Formula, Case, Functional, Remark, ⁶⁷Zn quadrupole coupling C_Q (eQV_zz/h) [MHz]
InGaZnO4 quenched into the amorphous state at 270 K ps⁻¹, "Zn atom (bonded to 5 O; 2.72 Å from the defect) at interstitial H (charge -1; as a hydroxyl; nearest metals Zn at 2.5 Å, In at 2.5 Å, In at 2.7 Å, Zn at 2.7 Å and Zn at 2.8 Å)", LAK on r2SCAN geometries, "such values missed their lab check; a learned potential made the glass; the structure isn't a minimum in HSE06; it may ionize in a larger cell; metals trap two of the electrons, and in HSE06 such forms are almost never as stable as charge +1; includes a lasting rearrangement of the glass", -11.0